Computed values

| crystal | case | functional | remark | net spin moment (charge 0) [μB] |
|---|---|---|---|---|
| m-HfO2 | Sr substitutional on Hf (Sr_Hf) | hybrid DFT (HSE06) | the host may rearrange around Sr_Hf(0) | 0 |